## hexagonal AlRuTi6C4 in P-6m2, neutral Ru antisite on the Ti site (Ru_Ti) (site 1 of 3), 48-atom cell, chemical potentials of the pure elements
HSE06 results
remark: doubtful: it includes the strain energy of another functional's geometry
formation energy: 1.32 eV

## monoclinic Hf5C3Sn2 in C2/m, neutral Hf-site vacancy (V_Hf) (site 3 of 3), 30-atom cell, chemical potentials of the pure elements
r²SCAN+SOC results
remark: doubtful: it includes the strain energy of another functional's geometry
formation energy: 4.54 eV